DFT results

YSc4Ir5 [P4/mmm], Ta substituting for Sc (8-fold site), 1 in 16 | GGA-PBEsol | substitution energy 1.0 eV